Calculated properties

| crystal | method | remark | harmonic Gibbs free energy of adsorption at 10 Pa and 200 °C [eV] | harmonic Gibbs free energy of adsorption at 10 Pa and 300 °C [eV] | harmonic Gibbs free energy of adsorption at 10 Pa and 400 °C [eV] |
|---|---|---|---|---|---|
| BF3 adsorbed on the Rh(211) surface | rev-vdW-DF2 | this method missed its lab check on binding energies | 0.79 | 0.99 | 1.19 |
| NH3 adsorbed on the Mo(321) surface | r2SCAN+rVV10//rev-vdW-DF2 | the same calculation in rev-vdW-DF2 missed its lab check on binding energies | -0.19 | 0.02 | 0.23 |